## Pt5Ge (110) (space group C2/m, #12), 4.5 Å film
HSE06 hybrid DFT results
vacuum work function: 5.53 eV